{"formula": "theta-alumina", "case": "(F_O + F_O) complex, charge -1, spin 1/2, on the O site with 3 Al at a mean 1.83 Å and the O site with 3 Al at a mean 1.79 Å, about C1 symmetry, nucleus: Al with 2 O at 1.83 to 1.87 Å, 1 F at 1.98 Å and 1 Al at 2.46 Å, with the most spin", "xc": "PBEsol on HSE06 geometries", "remark": "the sign means little, as η is near 1", "quadrupole coupling constant CQ(²⁷Al) [MHz]": 18.0}
{"formula": "wurtzite AlN", "sg": "P63mc", "case": "Mg on Al's site next to a vacancy of Al, charge 0, spin 1, about Cs symmetry, nucleus: Al with 4 N at 1.87 to 1.88 Å, 3.81 Å from the atom with the most spin, mean of 2 alike", "xc": "HSE06", "remark": "the ground state is unsure; may be spin-contaminated", "quadrupole coupling constant CQ(²⁷Al) [MHz]": 3.30, "asymmetry of the EFG tensor": 0.68, "spin density integrated over the atom's Voronoi cell [electrons]": 0.001, "atomic s spin population ρs (PAW sphere) [electrons]": -0.003, "spin-up minus spin-down p occupation in the atom's PAW sphere [electrons]": -0.005, "integrated d spin density inside the atomic PAW sphere [electrons]": 0.005}